First-principles data

## monoclinic hafnium oxide, fluorine atom occupying an oxygen lattice site paired with an indium atom occupying a hafnium lattice site (FO–InHf)
HSE06 results
net magnetic moment of the defect with charge +1: 1 μB
net magnetic moment of the defect with charge 0: 0 μB
net magnetic moment of the defect with charge -2: 0 μB

## BaV2O6 (barium metavanadate) (space group C222), missing oxygen atom (Va_O), 8l site at (0.17, 0.0, 0.7), under the defect's most favorable growth conditions
r2SCAN with HSE06 band edges results
remark: further charges may be stable
defect formation enthalpy with the Fermi energy at midgap: -0.38 eV

## zinc-blende ZnSe (space group F-43m), Fe on Zn's site
HSE06 results
zero-phonon line for electron capture in charge state +1: 2.09 eV
Franck-Condon shift d_FC for capture of an electron by a center of charge +1: 0.25 eV
average vibrational quantum for electron capture by a centre of charge +1: 25 meV
lower-bound estimate of the Huang–Rhys parameter S for electron trapping in charge state +1: 10.1
classical barrier for nonradiative electron capture in the +1 charge state: 3.34 eV
peak emission energy E_em for electron capture at charge +1 (if radiative): 1.84 eV

## CN2O2Sm2 (space group P-3m1), samarium vacancy (v_Sm) diffusion, ion charge: 3, path: the easiest
r2SCAN on a learned potential's paths results
migration energy ΔE_m: 2.81 eV

## CaSb10O10S6 (space group C2/c), Sn on Sb's site, site 8f at 0.23 0.41 0.13, in the growth that favours it most
r2SCAN with HSE06 band edges results
remark: further charges may be stable; The perfect crystal gains by a distortion that a defect or a carrier set off in another calculation, so it is probably unstable at 0 K, and these numbers are for the undistorted form
defect formation enthalpy with the Fermi energy at midgap: 0.60 eV

## chalcopyrite cadmium silicon arsenide (space group I-42d), arsenic antisite on the cadmium site (AsCd)
r2SCAN with HSE06 band edges results
number of unpaired spins in charge state +1: 0.00
number of unpaired spins in charge state 0: 1
number of unpaired spins in charge state -1: 0.00

## cubic yttrium oxide (space group Ia-3), fluorine atom occupying an oxygen lattice site paired with a zirconium atom occupying an yttrium lattice site (FO–ZrY)
r²SCAN results
pairing energy (F_O^+1 + Zr_Y^+1 ⇌ (F_O–Zr_Y)^+2, isolated defects minus complex): -0.40 eV
pairing energy (F_O^0 + Zr_Y^+1 ⇌ (F_O–Zr_Y)^+1, isolated defects minus complex): 0.15 eV
pairing energy (F_O^-1 + Zr_Y^+1 ⇌ (F_O–Zr_Y)^0, isolated defects minus complex): 0.52 eV
pairing energy (F_O^-1 + Zr_Y^0 ⇌ (F_O–Zr_Y)^-1, isolated defects minus complex): 0.33 eV
pairing energy (F_O^-1 + Zr_Y^-1 ⇌ (F_O–Zr_Y)^-2, isolated defects minus complex): 0.14 eV

## beta′-arsenic telluride, neutral missing tellurium atom (VTe), in the tellurium-rich limit, 2e position at fractional coordinates 0.77, 0.25, 0.35
r2SCAN+rVV10 results
formation enthalpy: 0.95 eV

## AlGa7O12 (space group P-1), interstitial gallium (Ga_i), under the most favorable growth conditions for the defect
r2SCAN with HSE06 band edges results
remark: further charges may be stable
ΔE_f(q = +3) with the Fermi energy at the VBM: -5.59 eV
ΔE_f(q = +1) with the Fermi energy at the VBM: 1.67 eV

## MgHgZn2Se4 (space group I-42m), F on Se's site
HSE06 results
(+1/-1) thermodynamic transition level above the valence band edge: 1.63 eV
(+1/-1) thermodynamic transition level below the conduction band edge: 0.34 eV

## Li4O5Ta(101) surface (space group I4/m), top layer a half layer of Li, then O
r²SCAN results
E_vac − E_F: 5.70 eV

## stannite-type CdCu2GeTe4, copper antisite on the cadmium site (CuCd), under the most favorable growth conditions for the defect
r2SCAN+rVV10 with HSE06 band edges results
defect formation enthalpy with the Fermi energy at midgap: 0.11 eV

## La6P2STe3(001) surface (space group C2/m), top layer La, then Te, La, P, La, Te, La and P and, on the other side, top layer S, then La
r2SCAN+rVV10 results
surface energy averaged over both terminations: 1.10 J/m^2
average isotropic surface stress (positive = tensile): 0.4 N/m

## VO(SeO3) (vanadyl selenite) (space group P21/c), pair of O_Se and Se_O antisite defects, charge: 0
r2SCAN+U results
remark: ends as another defect, in which an exchanged atom lies far from the site that it was given
formation energy of a close antisite pair: 4.90 eV

## InMg3(10-10) surface (space group P63/mmc), top layer MgIn, then 2 Mg
r²SCAN results
scalar surface stress ½ Tr f (positive if tensile): 1.2 N/m

## Ge4Ni4Sr3(017) surface (space group Immm), top layer Ni, then Ni and Ge
r²SCAN results
shift of the outer Ni atoms toward the vacuum, relative to the slab midplane: -0.66 angstrom